Computed values

1. AgPt$_2$S$_4$ (P2/m, No. 10), substitutional As impurity at the S site (next to 2 Ag and 2 Pt), substituted fraction x = 1/16: DFT (r2SCAN) total magnetic moment per cell 1 Bohr magnetons, maximum atom-resolved spin moment 0.319 Bohr magnetons